Crystal	System	Method	Remark	Thermochemical threshold at 0 K [eV]
reaction FeI2(CO)2(g) + e⁻ → FeI2(CO)⁻(g) + CO(g)	-	CCSD(T)//ωB97X-D3(BJ)	not checked against measurements; a ground state's spin is unsure	-2.20
the gas-phase ion-pair formation e⁻ + TiH(vinyl)3 → Ti(vinyl)3⁺ + H⁻ + e⁻	-	CCSD(T)//ωB97X-D3(BJ)	not checked against measurements; some of this molecule's thresholds have a large triples correction	7.97
gas-phase dissociative ionization e⁻ + TiPh(OMe)3 → Ti(OMe)3 + Ph⁺ + 2 e⁻	-	B2GP-PLYP-D3(BJ)//ωB97X-D3(BJ)	not checked against measurements	11.22
gas-phase ion-pair formation e⁻ + Hf(NHtBu)(OMe)3 → Hf(NHtBu)(OMe)2⁺ (rearranged) + OCH3⁻ + e⁻	-	r2SCAN-D4//ωB97X-D3(BJ)	not checked against measurements	9.04
the gas-phase ion-pair formation e⁻ + AsCl2(OiPr) → AsCl(OiPr)⁺ + Cl⁻ + e⁻	-	r2SCAN-D4//ωB97X-D3(BJ)	not checked against measurements	7.34
the gas-phase dissociative ionization e⁻ + CoCp(NCMe) → Co(NCMe)⁺ + Cp + 2 e⁻	NCMe: acetonitrile	r2SCAN-D4//ωB97X-D3(BJ)	not checked against measurements; a ground state's spin is unsure	9.87
gas-phase dissociative ionization e⁻ + ScCl3(NCMe) → ScCl3 + MeCN⁺ + 2 e⁻	NCMe: acetonitrile	CCSD(T)//ωB97X-D3(BJ)	not checked against measurements	13.63
gas-phase dissociative ionization e⁻ + Ti(vinyl)(NMe2)3 → Ti(vinyl)(NMe2)2 + NMe2⁺ (rearranged) + 2 e⁻	-	r2SCAN-D4//ωB97X-D3(BJ)	not checked against measurements	9.35
the gas-phase dissociative electron attachment e⁻ + GaCpMe2 → GaMe2 + Cp⁻	-	CCSD(T)//ωB97X-D3(BJ)	not checked against measurements	1.23
gas-phase ion-pair formation e⁻ + ScCl2(NEt2) → ScCl(NEt2)⁺ + Cl⁻ + e⁻	-	ωB97M-V//ωB97X-D3(BJ)	not checked against measurements	7.45
gas-phase electron-impact process NbCl5·THF + e⁻ → NbCl4·THF + Cl⁺ + 2 e⁻	thf: tetrahydrofuran	B2GP-PLYP-D3(BJ)//ωB97X-D3(BJ)	not checked against measurements	15.91
gas-phase dissociative ionization e⁻ + TaF4(NHMe) → TaF3(NHMe)⁺ + F + 2 e⁻	-	CCSD(T)//ωB97X-D3(BJ)	not checked against measurements	12.81
gas-phase ion-pair formation e⁻ + Ge(hmds)2 → Ge(hmds)⁺ + hmds⁻ + e⁻	hmds: bis(trimethylsilyl)amido	ωB97M-V//ωB97X-D3(BJ)	not checked against measurements	6.63
the gas-phase dissociative ionization e⁻ + VO(OEt)3 → VO(OEt)2 + OEt⁺ (rearranged) + 2 e⁻	-	PBE0-D3(BJ)//ωB97X-D3(BJ)	not checked against measurements	9.83
gas-phase ion-pair formation e⁻ + Ge(NH2)(dmamp) → Ge(dmamp)⁺ + NH2⁻ + e⁻	dmamp: 1-dimethylamino-2-methyl-2-propoxo	B2GP-PLYP-D3(BJ)//ωB97X-D3(BJ)	not checked against measurements	7.92
the gas-phase dissociative ionization e⁻ + SiF3(OAc) → SiF2(OAc)⁺ + F + 2 e⁻	-	CCSD(T)//ωB97X-D3(BJ)	not checked against measurements	13.49
gas-phase dissociative ionization e⁻ + LaCl3(py) → LaCl2(py) + Cl⁺ + 2 e⁻	py: pyridine	r2SCAN-D4//ωB97X-D3(BJ)	not checked against measurements	18.02
gas-phase dissociative electron attachment e⁻ + Co(CO)2(NO)(py) → Co(CO)2(py)⁻ + NO	py: pyridine	PBE0-D3(BJ)//ωB97X-D3(BJ)	not checked against measurements; a ground state's spin is unsure	1.16
gas-phase ion-pair formation e⁻ + Co(vtms)(CO)(NO) → Co(vtms)(CO)⁺ + NO⁻ + e⁻	vtms: vinyltrimethylsilane	ωB97M-V//ωB97X-D3(BJ)	not checked against measurements; spin-contaminated	7.46
gas-phase dissociative ionization e⁻ + CrO2(OH)(OiPr) → CrO2(OiPr)⁺ (rearranged) + OH + 2 e⁻	-	PBE0-D3(BJ)//ωB97X-D3(BJ)	not checked against measurements	11.59
reaction Sn(GeH3)Cl3(g) + e⁻ → SnCl3⁻(g) + GeH3(g)	-	CCSD(T)//ωB97X-D3(BJ)	not checked against measurements	-1.42
gas-phase ion-pair formation e⁻ + SnCl3(SMe) → SnCl3⁻ + SMe⁺ (rearranged) + e⁻	-	ωB97M-V//ωB97X-D3(BJ)	not checked against measurements	6.50
gas-phase dissociative ionization e⁻ + BCl2(NEt2) → BCl(NEt2) + Cl⁺ + 2 e⁻	-	CCSD(T)//ωB97X-D3(BJ)	not checked against measurements	18.06
SeH⁺ + NiPr2 + 2e⁻ channel in electron ionization of gas-phase SeH(NiPr2)	-	B2GP-PLYP-D3(BJ)//ωB97X-D3(BJ)	not checked against measurements	11.64
the gas-phase ion-pair formation e⁻ + GeCl3(NiPr2) → GeCl3⁻ + NiPr2⁺ (rearranged) + e⁻	-	B2GP-PLYP-D3(BJ)//ωB97X-D3(BJ)	not checked against measurements	3.92